DFT results

Compound	Method	E − E(Pmn21) [meV/atom]
CuAu-ordered GaAlN₂	DFT-LDA	9.75